Simulation summary

compound, space group, system, lab value, method, computed band-gap energy [eV]
zinc-blende ZnO, -, under biaxial strain of +1% in the (111) plane, "unstrained ZnO (zinc blende, F-43m): band gap = 3.27 eV", HSE06@PBE, 2.41
rock-salt barium monoselenide, -, under biaxial strain of -0.5% in the (001) plane, unstrained BaSe (Fm-3m): band gap = 3.7 eV, DFT-LDA, 1.71
AlBN2, Cm, under biaxial strain of +1% in the (001) plane, -, HSE06@PBE, 4.25
aluminium nitride (AlN), -, under biaxial strain of -0.75% in the (0001) plane, "unstrained AlN (2H, P63mc): band gap = 6.2 eV (300 K)", HSE06@PBE, 5.70
cadmium(II) telluride (CdTe), -, -, "band gap = 1.4 eV (298 K, direct)", LAK, 1.11
ZrTaCN, P3m1, -, -, AM05, 0.00
2H-SiC, P63mc, -, band gap = 3.2 eV (2H), GW (G₀W₀@PBE), 3.13
ZnCSe3, R-3c, -, -, RPBE, 0.17